{"formula": "orthorhombic Cd₄SSe₂Te", "sg": "#25", "case": "uniaxial [010] strain of -2%", "xc": "optB88-vdW", "volume per atom [Å3/atom]": 30.0}
{"formula": "orthorhombic CuCoPtNi", "sg": "#47", "xc": "TPSS", "magnetic moment [μ_B/atom]": 0.76}
{"formula": "cubic Zr₆NiZn", "sg": "#200", "case": "uniaxial [111] strain of +1.6%", "xc": "PET-MAD-S 1.6 (machine-learned potential)", "volume per atom [Å3/atom]": 20.3}
{"formula": "trigonal La₂ScIn₉", "sg": "#164", "case": "+3% equibiaxial strain in (0001), other strain components zero", "xc": "GGA-PBEsol", "remark": "doubtful", "strain energy Es [meV/atom]": 17.78}
{"formula": "tetragonal Sn₂CGe", "sg": "#115", "xc": "PET-OMAD-S (machine-learned potential)", "Hill-averaged shear modulus GH [GPa]": 29.41, "Young's modulus E in the Hill approximation [GPa]": 78.35, "c11 [GPa]": 124.2, "c12 [GPa]": 48.48, "c13 [GPa]": 61.47, "c33 [GPa]": 107.9}
{"formula": "tetragonal Ge", "sg": "#96", "case": "ε = +1.5% along [110], all other strain components zero", "xc": "GFN1-xTB (tight binding)", "strain energy Es [meV/atom]": 1.800, "uniaxial stress (tension positive) [GPa]": 1.700}
{"formula": "trigonal Y₂CaSe₄", "sg": "#156", "case": "at a pressure of 1.5 GPa", "xc": "GGA-PBE", "calculated band gap [eV]": 0.26}
{"formula": "cubic CdAg₂Sn", "sg": "#216", "xc": "GGA-PBEsol", "volume per atom [Å3/atom]": 19.8}